First-principles data

* trigonal Ca3Zn6As3BiP2 (P31m), +0.8% uniaxial strain along [11-20]: DFT-PBEsol calculated min. direct gap 0.309 eV